Calculated properties

Calculations on InScS2 (R-3m, No. 166) with r2SCAN shifted to the HSE06 gap yield an ordinary-ray index of refraction at a wavelength of 589 nm of 3.27 and a refractive index n_c at 589 nm of 3.48.
With r2SCAN, we obtain for VWSi4 (C2/m) a N(E_F) of 0.31 per eV per atom.
Calculations on Ba2InSnO6 (Fm-3m) with r2SCAN yield an O local moment of 0.17 Bohr magnetons.
With r2SCAN, we obtain for MgCaS2 (P4/mmm, No. 123) an electron band mass of 0.37 m_e.